Calculated properties

[mBEEF] GaIn5P4Sb2 (P3m1), neutral missing indium atom (site 5 of 5), 36-atom cell, from the pure elements (remark: doubtful: it includes the strain energy of another functional's geometry): defect formation energy = 1.7 eV
[MEAM (force field)] Fe4Mn3 (C2/m): lowest optical phonon at the zone centre (negative if imaginary) = 88.58 cm⁻¹
[GFN1-xTB (tight binding)] Ge3SiC (Cm), Al substituting for Si (next to 1 C), 16.7% Al: density of states within about 0.4 eV of the Fermi level = 0.110 states/eV per atom
[r2SCAN+D3(BJ)-ATM] orthorhombic PVO4 (Cmcm), neutral missing vanadium atom, 36-atom cell (remark: not the ground state): net spin moment of the cell = 7 μB, largest spin moment on one atom = 1.626 μB
[GGA-PBEsol] HfZr4Zn (P4/mmm), (110) surface, 6.6 Å film: work function = 4.0 eV
[GGA-PBEsol] Fe4OF7 (Imm2), osmium substitutional on iron (site 1 of 3), 1 in 12: substitution energy = 4.1 eV
[HSE] hexagonal delafossite CuYO2, (11-20) surface plane, 7.0 Å film: ionization energy = 4.9 eV
[WC] Au2GaTe3 (Cc), (010) surface, 13.1 Å film: work function = 4.8 eV
[r2SCAN+rVV10] Al5CoSc3 (Amm2), neutral missing aluminum atom (6-fold site), 36-atom cell, from the pure elements: defect formation energy = 2.3 eV
[HSE12s] Ti7As2S2 (Imm2), neutral Ti vacancy (3-fold site), 33-atom cell: density of states within about 0.4 eV of the Fermi level = 0.533 states/eV per atom
[r²SCAN] ordered RhIn0.2Al0.8 (P4/mmm), zinc substitutional on aluminum (site 1 of 2), 1 in 16: lattice constant a = 2.974 Å, lattice constant c = 15.68 Å, mean distance from the doped site to its 8 nearest neighbours = 2.590 Å, change in volume per atom = -0.056 %
[GGA-PBEsol] ZnCo6Ti5 (Immm): energy of formation = -0.4 eV/atom